When ilmenite-type zinc metatitanate (space group #148) is calculated with r2SCAN meta-GGA, the V/N is 10 Å3/atom.